Simulation summary

ScTi2Ga4 [I4/mmm, No. 139]
functional: hybrid DFT (HSE06)
theoretical band gap: 0.0 eV

ordered Si0.5Ge0.5O2 [P1, No. 1]
functional: LAK
theoretical band gap: 5.2 eV

Ga2B3As3Sb2 [Imm2, No. 44]
functional: DFT (r2SCAN)
density of states within about 0.2 eV of the Fermi level: 0.042 states/eV per atom

Ti3MoSi2 [P4/mmm, No. 123]
functional: PET-MAD-S 1.6 (machine-learned potential)
shear modulus (Hill average): 52.29 GPa
Young's modulus (Hill average): 139.9 GPa
elastic constant C11: 192.4 GPa
elastic constant C12: 159.5 GPa
elastic constant C13: 81.63 GPa
elastic constant C33: 264.8 GPa